Computed values

formula & system & method & remark & result \\
\hline
H_i defect in amorphous In-Sn-Zn oxide, cation ratio In:Sn:Zn = 4:1:1 & realization no. 2 of the 150-atom cell, electron chemical potential at the CBM, atomic reference ½H$_2$ & HSE06 (relaxed in HSE06) & a learned potential made the glass; not checked against measurements & formation energy at the most stable site (charge +1) -1.56 eV; formation energy at the most stable site (charge -1, counting only the hydride at -1) 0.94 eV \\
Zn2SnO4 (P4122) with H on 3.12% of the O sites (1.5×10²¹ cm⁻³) & periodic array of neutral dopants, site beside 3 Zn and 1 Sn, at the undoped r2SCAN lattice, site symmetry 1 & r2SCAN meta-GGA & the same calculation in HSE06 missed its lab check & change from spin-orbit coupling in the optical effective mass (undoped host with as many electrons in rigid bands) 0.0 % \\